Calculations on CoI(ads) on Co(0001) with rev-vdW-DF2 yield a minimum Co-Co bond length between adsorbate and surface of 2.23 angstrom, a minimum bond length from adsorbed-species iodine to surface cobalt of 2.70 angstrom and a d(Co–I) in the adsorbate of 2.71 angstrom.